Computed values

α-cristobalite SiO2(101) with 4.9 single silanols per nm², band of the O-H stretch of hydrogen-bonded OH bonded to Hf and Si (one mode per cell) at the reacting site before the step O-HfCl3* + NH3 → O-HfCl2(NH2)* + HCl (earlier: HfCl4 binds at O-H and loses Cl as HCl), 1.6 nm² cell
functional: GGA-PBEsol
mean length of the stretching bonds: 0.998 Å